DFT results

- a free-standing (100) film of 6 cation layers cut from non-polar orthorhombic (Pbcn) Hf0.5Zr0.5O2, indexed on a 4.9 × 5.7 × 5.2 Å cell, Hf and Zr in alternate planes, with 2 H2O taken up on each face per 30 Å² cell: one-shot HSE06 on r2SCAN+rVV10 orbitals and geometries (remark: the same calculation in r2SCAN+rVV10 missed its lab check; the bare film is only metastable) mean H2O uptake energy per molecule, relative to the adsorbate-free film (negative if downhill) -1.738 eV